NiAl₃SiN₅ (P-42₁m) by DFT-r2SCAN => density 3.93 g/cm³, energy above competing phases 55 meV/atom, cohesive energy 5.63 eV/atom